DFT results

* ordered Hf0.5Ti0.5WO4 [Cmm2, #35], (001) biaxial strain, ε = -1.5%: revPBE density of states within about 0.4 eV of the Fermi energy 0.500 states/eV per atom, ΔE vs. the undeformed cell 5.520 meV per atom, direction-averaged in-plane stress σip (positive for tension) -4.562 GPa
* RhCu3 [Cmmm], +1.5% biaxial strain in the (001) plane, other dimensions held: r²SCAN density of states within about 0.2 eV of the Fermi energy 0.712 states/eV per atom, average electron speed at the Fermi level 3.956 10⁵ m/s
* ordered Hg0.8Cd0.2Te [Imm2, #44], constrained to the Hg4ZnTe5 lattice: vdW-DF-cx calculated band-gap energy 0.00 eV; vs observed: unstrained Hg0.8Cd0.2Te (alloy, F-43m): band gap 0.16 eV (298 K, optical absorption)
* Ti2BSn [P63/mmc]: PET-OMat-S (machine-learned potential) (remark: without LO-TO splitting) highest Γ-point phonon frequency 591 1/cm
* ordered PbS0.5Se0.5 [R-3m, #166], (0001) biaxial strain, ε = +0.5%: GGA-PBE lowest Γ-point phonon frequency excluding acoustic modes (imaginary reported as negative) 49.31 1/cm
* Mo2Si6W [C222, #21], uniaxial strain ε = +0.8% along [010]: GGA-PBEsol ΔE vs. the undeformed cell 0.968 meV per atom, uniaxial stress σ (positive in tension) 3.011 GPa
* Na2Mn2PAs [P4mm], spins ferromagnetic: revPBE (remark: doubtful: it includes the strain energy of another functional's geometry) enthalpy of formation -0.33 eV/atom
* O8Si3Ti [Fmm2, #42]: GGA-PBE (remark: doubtful: it includes the strain energy of another functional's geometry) enthalpy of formation -2.76 eV/atom
* ordered Nb0.5Ta0.5B [P4/mmm, #123], constrained to the NbTaC2 lattice: SCAN density of states within about 0.2 eV of the Fermi energy 0.176 states/eV per atom, average electron speed at the Fermi level 5.923 10⁵ m/s
* Co3Cu3NbOs [P-4m2, #115]: SevenNet-l3i5 (machine-learned potential) lowest Γ-point phonon frequency excluding acoustic modes (imaginary reported as negative) 63.79 1/cm
* CaSc2Sn2 [P4mm, #99]: GGA-PBEsol cell parameter a 4.946 Å, lattice parameter c 6.953 Å, crystallographic density Dx 3.587 g/cc, mean NN distance 2.878 Å, minimum first-shell coordination distance d_min of Sn 2.789 Å, longest Sn bond length in the first coordination shell 3.062 Å
* α-LiH2N [I-4]: r²SCAN+D4 electron effective mass 0.56 m_0
* Mn5Ni2O12V [C2/m, #12]: r²SCAN maximum spin magnetic moment on a single atom 3.930 μB
* ordered W0.5Mo0.5S2 [P-3m1, #164]: vdW-DF2 volume per atom 20.0 Å^3/atom
* ordered BaCd0.5Hg0.5S2 [Pmn21, #31]: MACE-MPA-0 (machine-learned potential) lowest Γ-point phonon frequency excluding acoustic modes (imaginary reported as negative) 20.78 1/cm
* Ag2Sc [I4/mmm, #139], uniaxial strain ε = +1% along [110]: PET-OMat-S (machine-learned potential) ΔE vs. the undeformed cell 0.734 meV per atom, uniaxial stress σ (positive in tension) 1.273 GPa